Within rMS-RPBEl, Rh2MoW (I4/mmm) is found to have a density of states within about 0.2 eV of the Fermi level of 0.476 states/eV per atom and a mean Fermi velocity of 7.170 10⁵ m/s.
Within r2SCAN, Cu5Bi (C2/m) is found to have a density of states within about 0.2 eV of the Fermi level of 0.276 states/eV per atom.
Within r2SCAN, SnGaNi (F-43m) is found to have a density of states within about 0.2 eV of the Fermi level of 0.319 states/eV per atom, a mean Fermi velocity of 10.28 10⁵ m/s, a Drude plasma energy (mean over directions) of 7.343 eV and a resistivity times mean free path, ρλ (mean over directions) of 9.882 10⁻¹⁶ Ω m².
Within rSCAN, Bi3AuCo (P2_1/m) is found to have a density of states within about 0.2 eV of the Fermi level of 0.556 states/eV per atom.
GaNiLa (P-6m2) was studied in AM05, where its density of states within about 0.2 eV of the Fermi level equals 0.817 states/eV per atom and its mean Fermi velocity equals 4.053 10⁵ m/s.
Within HSE06, NbHfSi2C4 (P3m1) (-2.25% biaxial strain in the (0001) plane) is found to have a density of states within about 0.2 eV of the Fermi level of 0.356 states/eV per atom, an energy relative to the unstrained cell of 15.18 meV/atom and a mean in-plane stress, positive in tension of -8.981 GPa.
Within PBEsol, AlNb2 (Fmmm) is found to have a density of states within about 0.2 eV of the Fermi level of 0.803 states/eV per atom, a mean Fermi velocity of 4.277 10⁵ m/s, a Drude plasma energy (mean over directions) of 5.532 eV and a resistivity times mean free path, ρλ (mean over directions) of 8.866 10⁻¹⁶ Ω m².
Within WC, ZnAgMg (Imma) is found to have a density of states within about 0.2 eV of the Fermi level of 0.261 states/eV per atom.
PbSn2Si (P-6m2) (-3% uniaxial strain along [0001]) was studied in mBEEF (remark: doubtful), where its density of states within about 0.2 eV of the Fermi level equals 0.137 states/eV per atom.
Within PBEsol, AlGa2La2As5 (I-4m2) is found to have a density of states within about 0.2 eV of the Fermi level of 0.160 states/eV per atom.
Within WC, FeNb5 (Cmmm) is found to have a density of states within about 0.2 eV of the Fermi level of 0.778 states/eV per atom.
Within HISS, Cu2AgPd3 (P-3m1) (+1.2% shear strain between [11-20] and [0001]) is found to have a density of states within about 0.2 eV of the Fermi level of 0.267 states/eV per atom, an energy relative to the unstrained cell of 0.275 meV/atom and a shear stress of 0.539 GPa.
AuWZr2 (Fm-3m) was studied in HSE12s, where its density of states within about 0.2 eV of the Fermi level equals 0.786 states/eV per atom, its mean Fermi velocity equals 3.745 10⁵ m/s, its shear modulus (Hill average) equals 58.52 GPa, its Young's modulus (Hill average) equals 156.9 GPa, its elastic constant C11 equals 227.8 GPa and its elastic constant C12 equals 132.0 GPa.
Within HSE06, Ga2PdCaGe (I4mm) is found to have a density of states within about 0.2 eV of the Fermi level of 0.238 states/eV per atom.
Mg2NiN2 (C2/m) (+3% biaxial strain in the (001) plane) was studied in r2SCAN+rVV10, where its density of states within about 0.2 eV of the Fermi level equals 0.131 states/eV per atom, its energy relative to the unstrained cell equals 16.29 meV/atom and its mean in-plane stress, positive in tension equals 7.035 GPa.
AlB2-type Ga2Ba was studied in OFR2, where its density of states within about 0.2 eV of the Fermi level equals 0.608 states/eV per atom and its mean Fermi velocity equals 3.053 10⁵ m/s.